surface-hydroxylated m-HfO2(-111) (2.3 OH_t and 2.3 OH_br per nm²), surface Hf atom (bonded to 6 O, and to Br of the adsorbate; 1.6 Å below the adsorbate-free surface's top heavy atom; one of 3 alike) beside intact adsorbed HfBr4, adsorbed at an areal density of 0.76/nm² by r2SCAN on r2SCAN+rVV10 geometries (remark: at best metastable, as a reacted form is lower; a bond of the surface opens) → ground-state Bader charge of Hf 2.62 e, Bader charge on core-ionised Hf, counting the hole's positive charge 2.72 e, range (max − min) of Hf 4f7/2 shifts over like atoms in the initial-state approximation 0.20 eV